With DFT (PBEsol), we obtain for the band of the umbrella of CH3 bonded to Si (2 modes per cell) at the reacting site after the step SiMe3* → SiMe2* + Me* (earlier: SiMe3(NMe2) dissociates at its bond to NMe2) on bare (0001)-oriented Ru (computational cell 1.0 nm² in area) (remark: not checked against measurements; the product may have lower forms) an infrared intensity per cell for polarization perpendicular to the surface of 8.9 km/mol. Calculations on diffusion of interstitial Mn in MoP (No. 187) with DFT (r2SCAN) (remark: not checked against measurements) yield an activation energy for migration in the [001] direction of 1.15 eV, a migration barrier in all three dimensions of 2.11 eV and a highest saddle-point energy along the Mn diffusion path relative to bulk Mn of 5.25 eV.